crystal  system  theory  remark  ⁷¹Ga quadrupole coupling C_Q (eQV_zz/h) [MHz]
amorphous In-Ga-O with In:Ga = 1:5  Ga atom (bonded to 4 O; 3.61 Å from the defect) at an O vacancy (charge 0; the missing O was bonded to 3 Ga; nearest metals Ga at 1.5 Å, Ga at 1.7 Å, Ga at 1.9 Å, Ga at 3.6 Å and Ga at 3.6 Å)  LAK on r2SCAN geometries  such values missed their lab check; a learned potential made the glass  -17.2